Calculated properties

At the r2SCAN meta-GGA level, Nb5Mo in Cmmm shows a lowest zone-center optical phonon frequency (negative if imaginary) of 120.7 cm-1. According to DFT (PBEsol), InAl2NAs2 in No. 119 has a lowest zone-center optical phonon frequency (negative if imaginary) of 53.48 cm-1. According to r2SCAN meta-GGA, ordered CdS0.25Se0.5Te0.25 in No. 160 (-2% biaxial strain in the (10-10) plane) has a lowest zone-center optical phonon frequency (negative if imaginary) of 21.71 cm-1. At the PET-OMat-S (machine-learned potential) level, RbMgBiBr6 in No. 149 shows a lowest zone-center optical phonon frequency (negative if imaginary) of 26.88 cm-1. At the Stillinger-Weber (force field) level, ordered CdS0.5Se0.25Te0.25 in No. 115 shows a lowest zone-center optical phonon frequency (negative if imaginary) of 62.66 cm-1. According to DFT (PBEsol), ordered GeS0.25Te0.75 in No. 12 has a lowest zone-center optical phonon frequency (negative if imaginary) of -102.8 cm-1. According to r2SCAN meta-GGA, K2NaI2Br in No. 71 has a lowest zone-center optical phonon frequency (negative if imaginary) of -62.62 cm-1, an average high-frequency dielectric constant of 2.737 and a static refractive index n(0) averaged over directions of 1.655. At the r2SCAN meta-GGA level, barium metatantalate in No. 123 shows a lowest zone-center optical phonon frequency (negative if imaginary) of 41.05 cm-1. At the DFT (PBEsol) level, magnesium dichloride in No. 122 shows a lowest zone-center optical phonon frequency (negative if imaginary) of 49.70 cm-1, an average high-frequency dielectric constant of 2.316, a static refractive index n(0) averaged over directions of 1.522 and a linear birefringence (e-ray index minus o-ray index) of 0.008. In the lab, MgCl2 (R-3m) shows a refractive index of 1.59 (298 K). According to r2SCAN meta-GGA, cadmium metaborate in No. 66 (-1.6% uniaxial strain along [100]) has a lowest zone-center optical phonon frequency (negative if imaginary) of 47.25 cm-1, an average high-frequency dielectric constant of 3.253 and a static refractive index n(0) averaged over directions of 1.804. At the r2SCAN meta-GGA level, SrCaPt2Ga in Imm2 (-1% biaxial strain in the (010) plane) shows a lowest zone-center optical phonon frequency (negative if imaginary) of 86.33 cm-1. According to DFT (PBEsol), Al3BN3P in P3m1 (on the lattice of Ga3BN3P) has a lowest zone-center optical phonon frequency (negative if imaginary) of 137.4 cm-1.